When a Ga atom (neighbours O at 1.83, 1.83 and 1.84 Å; H at 1.64 Å; nearest metal Zn at 2.93 Å; 1.64 Å from the defect) at an O vacancy holding one H (charge +1; as H on metal; the missing O was bonded to 1 Ga and 3 Zn; nearest metals Ga at 1.8 Å, Zn at 2.1 Å, Zn at 2.3 Å, Zn at 2.8 Å and Zn at 2.9 Å) in a-InGaZnO<sub>4</sub> (cooling rate 270 K/ps) is calculated with r²SCAN ΔSCF (remark: not checked against measurements; a learned potential made the glass; without the cell's charged background, about 0.2 eV higher per unit of positive charge), the Ga 2p core-level shift (CLS) from the mean Ga binding energy in the pristine film is -0.15 eV.